Computed values

DFT-PBEsol run on O4 Ti1 V1 (Pmn2_1, orthorhombic), +1% biaxial strain in the (001) plane finished: d_max from Ti to its first coordination shell = 2.040 Å, ε⊥ (normal to the (001) plane) = -1.249 %